PBEsol (partly with r2SCAN force constants) + T-matrix gives Pt on C's site in 3C-SiC [F-43m] (charge +2) (remark: not checked against measurements; the defect's scattering is probably a little low; a weak resonance can come from the cell's size; from a small supercell, whose images affect the defect strongly) a resonant frequency of phonon–defect scattering of 2.5 THz.